DFT results

With r2SCAN+SOC + Boltzmann transport with a constant relaxation time, we obtain for Mo3S4 (space group No. 148) (r²SCAN geometry) (remark: the same calculation in r2SCAN missed its lab check on Hall coefficients for a constant mean free path; the mean Hall coefficient's sign depends on the scattering that is assumed) a 295 K ordinary Hall coeff. (low field, B along a, − for electrons, + for holes) of -2.52 ×10⁻¹⁰ m³/C, a low-field ordinary R_H (295 K, H ∥ c) of 12.7 ×10⁻¹⁰ m³/C and a 295 K ordinary Hall coeff. (low field, avg. over directions, − for electrons, + for holes) of 2.55 ×10⁻¹⁰ m³/C.